Calculated properties

cubic zirconium silicide (ZrSi) [F-43m]
functional: r2SCAN
E_form: 0.34 eV atom⁻¹
observed: ZrSi (FeB type, Pnma): formation enthalpy -37 kcal/mol (298 K)

monoclinic ZnAuCsTeSe [C2/m]
functional: rev-vdW-DF2
E_form: -0.63 eV atom⁻¹

orthorhombic nickel telluride (NiTe2) [Pnnm]
functional: HSE06
remark: doubtful: it includes the strain energy of another functional's geometry
E_form: -0.19 eV atom⁻¹
observed: NiTe2 (P-3m1): formation enthalpy -21 kcal/mol (298 K)

cubic tantalum cobalt sulfide (TaCo3S4) [P-43m]
functional: SCAN
remark: not the ground state; doubtful: it includes the strain energy of another functional's geometry
E_form: -0.60 eV atom⁻¹

TaTiSi [I4/mmm]
functional: RPA@r²SCAN
E_form: -0.53 eV atom⁻¹

cubic strontium tin selenide (SrSn3Se4) [Pm-3m]
functional: PET-OMAD-S (machine-learned potential)
E_form: -0.85 eV atom⁻¹

orthorhombic ZnPb4S4Te [Imm2]
functional: r²SCAN+SOC
remark: doubtful: it includes the strain energy of another functional's geometry
E_form: -0.37 eV atom⁻¹

monoclinic NaC2O2 [C2/m]
functional: PBEsol
E_form: -1.03 eV atom⁻¹

orthorhombic intermetallic Ag2In [Pmmn]
functional: MACE-MPA-0 (machine-learned potential)
E_form: -0.02 eV atom⁻¹

tetragonal intermetallic Rh2ZnAl [P4/mmm]
functional: r2SCAN
E_form: -0.86 eV atom⁻¹

rhombohedral K3Rb3Te2SSe3 [R3]
functional: r²SCAN+D3(BJ)-ATM
E_form: -1.09 eV atom⁻¹

trigonal intermetallic Ni2AuSn2 [P3m1]
functional: r2SCAN
E_form: -0.16 eV atom⁻¹

tetragonal intermetallic Hf2PdAu3 [P4mm]
functional: MS-B86bl
remark: doubtful: it includes the strain energy of another functional's geometry
E_form: -0.79 eV atom⁻¹

rhombohedral intermetallic Hf2NiGa3 [R-3m]
functional: r2SCAN
E_form: -0.52 eV atom⁻¹

tetragonal lanthanum ruthenium zinc silicide (La2Ru4ZnSi3) [P-4m2]
functional: PET-OMat-S (machine-learned potential)
E_form: -0.63 eV atom⁻¹

monoclinic ordered Cd0.5Zn0.5SnTe2 [C2/m]
functional: PBEsol
E_form: -0.24 eV atom⁻¹